Simulation summary

| crystal | space group | functional | remark | ΔE<sub>mix</sub> vs. Fm-3m Cs<sub>2</sub>AgInCl<sub>6</sub> and Fm-3m Cs<sub>2</sub>AgInBr<sub>6</sub> [meV per atom] |
|---|---|---|---|---|
| Cs<sub>2</sub>AgInBr<sub>5</sub>Cl | I4mm, #107 | DFT (PBEsol) | doubtful: the cell and its end members may not have kept one structure | 2.674 |